DFT (r2SCAN) predicts that TaV₂Ni (Ama2) has an enthalpy of formation of -0.1 eV per atom.
rVV10 gives NbSe₂IBr (P1̄) an enthalpy of formation of -0.8 eV per atom.